{"compound": "a-InGaZnO4", "system": "Ga atom (bonded to 4 O at 1.83 to 1.94 Å), defect-free quenched configuration #5", "method": "LAK on r2SCAN geometries", "remark": "such values missed their lab check; a learned potential made the glass", "quadrupole coupling C_Q of ⁷¹Ga [MHz]": 19.5}